formula, case, method, remark, shift in adsorption energy vs. the clean surface (positive if weaker) [eV]
"adsorbed CH2 on Ru(0001) bearing 1.3 preadsorbed 1,1,1,5,5,5-hexafluoroacetylacetonate (hfac) groups per nm²", "1.59 nm² cell, hfac: hexafluoroacetylacetonate", r2SCAN+rVV10//rev-vdW-DF2, the same calculation in rev-vdW-DF2 missed its lab check on clean surfaces; the clean surface's cell may differ in width, -0.03
MoO2Cl2 on Mo(321) with 7.2 preadsorbed CO per nm², 1.11 nm² cell, r2SCAN+rVV10//rev-vdW-DF2, "the same calculation in rev-vdW-DF2 missed its lab check on clean surfaces; the layer rearranges into a higher form than its reference, and a lower one may exist; it may split as it lands; an adsorbed state may be short-lived", 2.06
Ir(CH2CHCHCH2)Cp adsorbed on Ir(111) precovered with 1.9 (Cp) per nm², 1.61 nm² cell, rev-vdW-DF2, this method missed its lab check on clean surfaces; the layer has a lower arrangement that the search missed; it binds differently on the clean surface, 0.12
CH2CH2OH adsorbed on Rh(111) precovered with 1.9 (MeCp) per nm², 1.57 nm² cell, rev-vdW-DF2, this method missed its lab check on clean surfaces; the clean surface's cell may differ in width, 0.14
SiH3SiH2SiH2 adsorbed on Si-terminated CoSi2(111) precovered with 9.0 Cl per nm², 1.12 nm² cell, rev-vdW-DF2, "this method missed its lab check on clean surfaces; the surface itself rearranges; the layer rearranges into a higher form than its reference, and a lower one may exist; a pose with a barely broken bond is lower; an adsorbed state may be short-lived; may include a further rebuilding of the surface; the clean surface was searched harder than the layer", 1.46
Si2Cl6 adsorbed on Ni/Si-terminated NiSi(111) precovered with 7.8 Ni per nm², 1.16 nm² cell, r2SCAN+rVV10//rev-vdW-DF2, the same calculation in rev-vdW-DF2 missed its lab check on clean surfaces; an adsorbed state may be short-lived; it binds differently on the clean surface, -0.89